First-principles data

r2SCAN-D4//ωB97X-D3(BJ) gives gaseous Cr(CO)4(NCMe) (name: (acetonitrile)tetracarbonylchromium) (remark: not checked against measurements) an anion vertical detachment energy (the anion is rearranged) of 2.11 eV.
DFT-HSE06 gives the Y_Al-Be_Al complex in AlN (charge 0, spin 1/2, about C1 symmetry, nucleus: N with 1 Be at 1.79 Å and 3 Al at 1.88 to 1.89 Å, 2.61 Å from the atom with the most spin) an isotropic ¹⁴N hyperfine coupling a of 17.4 MHz, an axial ¹⁴N hyperfine coupling b (A∥ = a + 2b) of 8.17 MHz, a quadrupole coupling eQVzz/h of ¹⁴N of 1.13 MHz, a field-gradient asymmetry η of 0.17, a net spin on the atom (in its Voronoi cell) of 0.155 electrons and a net s spin on the atom (in its PAW sphere) of 0.008 electrons.
DFT (LDA) gives ZrO2:(La,V) in the polar Pca2₁ phase, on 3.12% and 3.12% of cation sites respectively (stress-free, one quasi-random Zr30LaVO64 cell, single domain, axis 1 the long one and 3 along the polarization as counted from fluorite) (remark: not checked against measurements) a piezoelectric constant d33 of -4.1 pm/V, a piezoelectric constant d31 of -3.6 pm/V, a piezoelectric constant d32 of -3.0 pm/V, a piezoelectric constant d15 of -3.2 pm/V, a piezoelectric constant d24 of 10.6 pm/V and a piezoelectric constant d33,f of a clamped film (along c) of -6.26 pm/V.
HISS gives oxygen vacancy in amorphous In–Ge–O (In:Ge = 5:1) (mean over sites) (remark: a learned potential made the glass; not checked against measurements) a lowest single-hop barrier (charge +2, the vacancy moves) of 0.72 eV.